Formula & Symmetry & experiment & Functional & ΔHf [eV atom⁻¹] \\
\hline
Ag2Ba3 & Cmmm, #65 & - & r2SCAN & -0.20 \\
BeNa2K2P2 & R-3m, #166 & - & r2SCAN & -0.49 \\
Mg2AgKF6 & I-42m, #121 & - & r2SCAN & -3.17 \\
monoclinic samarium dititanate & - & - & r2SCAN & -3.63 \\
CuCaSbAs & P4/nmm, #129 & - & r2SCAN+rVV10 & -0.63 \\
In4Ge5Se4Br2 & R-3m, #166 & - & r2SCAN+rVV10 & -0.45 \\
Al3Tl4Ge3O12Cl & P63, #173 & - & r2SCAN & -2.01 \\
KSbO2 & Ama2, #40 & - & r2SCAN+rVV10 & -1.56 \\
Rh3Te4 & C2/m, #12 & - & r2SCAN+rVV10 & -0.41 \\
TiNbIn & P63/mmc & - & r2SCAN & -0.19 \\
Pt5SnSi & P4/mmm & - & r2SCAN & -0.57 \\
Na2CsPS4 & Pmn21, #31 & - & r2SCAN+rVV10 & -1.08 \\
VRbTeO6 & P1, #1 & - & r2SCAN & -1.83 \\
LiGaAl & Cmcm & - & PBE & -0.19 \\
thallium tetrafluoroberyllate & P3, #143 & - & vdW-DF-cx & -2.41 \\
MoLi2F5 & C2/m, #12 & - & r2SCAN+U & -2.91 \\
In2Te2Se & Cc, #9 & - & r2SCAN & -0.53 \\
Hf3H2S2 & R-3m, #166 & - & PBEsol & -1.12 \\
ordered AgTe1.5Se0.5 & P-3m1, #164 & - & PBEsol & -0.01 \\
PtPo2 & P-3m1, #164 & - & r2SCAN+D4 & -0.29 \\
LiYIn2 & Fm-3m & - & r2SCAN & -0.48 \\
CsCl-type ammonium chloride & P-43m, #215 & NH4Cl (solid, Pm-3m): formation enthalpy = -314.4 kJ/mol (298 K) & r2SCAN+rVV10 & -0.71 \\
trisodium orthovanadate & I-42m, #121 & Na3VO4 (phase not stated): formation enthalpy = -1768 kJ/mol, or -2.2904 eV/atom (298 K) & r2SCAN & -2.29 \\
huanzalaite (magnesium wolframate) & - & formation enthalpy = -2.6185 eV/atom (298.15 K, emf) & rev-vdW-DF2 & -2.60 \\